Crystal & Space group & Case & Functional & Remark & Energy of formation [eV] \\
\hline
orthorhombic ordered SnS₁.₅Se₀.₅ & Ima2 & neutral Sᵢ center, 24-atom host supercell, chemical potentials taken from the elemental phases & r²SCAN+rVV10 & doubtful: it includes the strain energy of another functional's geometry & 0.74 \\
trigonal TaSiC₂ & P3m1 & neutral Hᵢ center, 32-atom host supercell, chemical potentials taken from the elemental phases & RPBE & doubtful: it includes the strain energy of another functional's geometry & 0.09 \\